First-principles data

According to HSE06, Mg2Zn5O7 [P21, monoclinic] has a theoretical minimum direct energy gap of 3.26 eV, a crystallographic density Dx of 4.86 g/cc and a decomposition energy ΔEd (compound minus competing phases) of 21 meV atom⁻¹. According to r2SCAN, TaCoSi (013) [Pnma, orthorhombic] (ISPIN = 1) has an electron work function of 4.48 eV. According to r2SCAN+rVV10, CuIrTe4 [P2/m, monoclinic] has a net magnetic moment μ of 0.00 μ_B/atom. According to r2SCAN+rVV10, BaSc2Te4 [Pnma, orthorhombic] has a shear modulus μ of 27 GPa and a Young's modulus of 68 GPa. According to r2SCAN+rVV10, MgHfN2 [I41/amd, tetragonal] has a shear modulus μ of 161 GPa and a Young's modulus of 385 GPa. At the r2SCAN level, RbBaZrNbO6 [P42/mmc, tetragonal] shows an ε∞ (r2SCAN) of 4.92. At the r2SCAN level, NaSr2Si2PN6 [P21/c, monoclinic] shows a heat of formation of -1.15 eV atom⁻¹. At the r2SCAN+rVV10 level, the (001) surface of CsSnSe2S [P-1] shows an ionization potential (IP) of 4.64 eV. According to PBEsol, VW3C4 [P63/mmc] has a volume of 9.9 A^3/atom. At the r2SCAN level, RbTlTi2O5 [C2/m, monoclinic] shows an incompressibility of 67 GPa. According to r2SCAN, Ca3Pt2 [P4/mbm, tetragonal] has a lowest antisite pair formation energy of 2.07 eV. According to the study of doping limits (r2SCAN+rVV10, against HSE06's band edges), CsGaSe2-mC64 has a p-type pinning energy relative to the VBM of -0.42 eV and an n-type doping limit below the conduction band minimum of -0.02 eV. At the r2SCAN level, the (001) surface of FeNi7N [P1] shows a surface energy of 1.90 J/m^2. According to HSE06, Hf2B2O7 [P21/m, monoclinic] has a theoretical minimum direct energy gap of 6.67 eV, a crystallographic density Dx of 7.58 g/cc and a decomposition energy ΔEd (compound minus competing phases) of 12 meV atom⁻¹. According to r2SCAN, Y2PtSn6 [Cmmm] has a crystallographic density Dx of 7.97 g/cc, a decomposition energy ΔEd (compound minus competing phases) of 22 meV atom⁻¹, an energy of cohesion of 4.31 eV atom⁻¹ and a total density of states (TDOS) at EF of 0.34 per eV per atom. At the r2SCAN+rVV10 level, caesium nitrate (10-14) [R-3c, rhombohedral] shows a surface energy of 0.04 J/m^2. At the r2SCAN level, the (010) surface of SrLa4NiS4 [Cmcm] (no spin) shows an electron work function of 1.68 eV. According to PBEsol, CePt12 [I4/mmm, tetragonal] has an incompressibility of 238 GPa. According to r2SCAN, B3S4I [P3121, trigonal] has a net magnetic moment μ of 0.00 μ_B/atom. According to r2SCAN, manganese diantimonide [I4/mcm, tetragonal] has a net magnetic moment μ of 0.00 μ_B/atom. According to r2SCAN, AlIrO4 [Cmmm] has a volume of 9.8 A^3/atom. At the r2SCAN level, a neutral Pt-site vacancy (VPt) in Pt17Ge9 [Cm, monoclinic] shows a M_tot(with vacancy) − M_tot(pristine) of 0.00 μB. According to r2SCAN, ThAgPO [C2/m] (elements: metals) has a lowest antisite pair formation energy of 1.70 eV. According to r2SCAN, Ti3B8O6N8 [P-3, trigonal] has a crystallographic density Dx of 2.86 g/cc, a decomposition energy ΔEd (compound minus competing phases) of 67 meV atom⁻¹ and an energy of cohesion of 6.75 eV atom⁻¹.